tetragonal Ir1 O2 [P4₂/mnm], Pt-on-Ir substitution by r2SCAN (remark: not checked against measurements) → Pt impurity formation energy, referenced to bulk Pt and bulk Ir 1.11 eV
cubic W [Pm3̄n], substitutional vanadium, lowest-energy inequivalent site by optB86b-vdW on r2SCAN geometries (remark: not checked against measurements) → heat of solution of V from bulk vanadium -0.22 eV
MgSiO₃ glass, one H2O molecule, lowest-energy site in one cell, centered 2.4 Å from the nearest atom of the pristine glass, shortest contact H–O 1.79 Å by rev-vdW-DF2 on r2SCAN+rVV10 geometries (remark: not checked against measurements; a learned potential made the glass; for the intact gas, which may also react with the glass) → solution energy (relative to the free gas, negative if bound) -0.72 eV
hexagonal Nb1 Si2 [P6₂22], In-on-Si substitution, chemical potentials bounded by the elemental phases or spontaneous vacancy formation, competing compounds not considered by optB86b-vdW on r2SCAN geometries (remark: not checked against measurements) → defect formation energy of dissolved In, Nb-rich chemical potentials, bulk In reference 0.97 eV, defect formation energy of dissolved In, Si-rich chemical potentials, bulk In reference 1.77 eV
orthorhombic Mo1 N1 [Pnma], F interstitial, ground-state interstitial configuration, 3 Mo + 4 N nearest neighbours of F, N host atoms displaced from ideal positions, μ_F from F₂ gas by PBEsol on rescaled r2SCAN geometries (remark: not checked against measurements; the defect's cell may have distorted, which slightly raises its energy) → energy of solution ΔE_sol (ZPE not included) 2.30 eV, solution energy including r2SCAN zero-point energy 2.36 eV
cubic Pd [Fm3̄m], Br interstitial, ground-state configuration, Br adjacent to 6 Pd, Br₂ gas as the Br reservoir by PBEsol on rescaled r2SCAN geometries (remark: not checked against measurements; run without spin, though r2SCAN would give the crystal moments; the small cell strains the interstitial, raising its energy) → energy of solution ΔE_sol (ZPE not included) 4.19 eV, solution energy including r2SCAN zero-point energy 4.23 eV
trigonal Al3 Ni2 [P3̄m1], bound Br–vacancy pair, with the vacancy on the Al site,, energetically preferred Al site, Br adjacent to 5 Ni and 3 Al, includes forming the vacancy, bromine uptake from HBr giving off H₂, removed atom going to pure aluminum by PBEsol on rescaled r2SCAN geometries (remark: not checked against measurements) → energy of solution ΔE_sol (ZPE not included) 3.18 eV, solution energy including r2SCAN zero-point energy 3.17 eV
cubic Rh [Fm3̄m], substitutional Sb by optB86b-vdW on r2SCAN geometries (remark: not checked against measurements) → heat of solution of Sb from bulk antimony -0.40 eV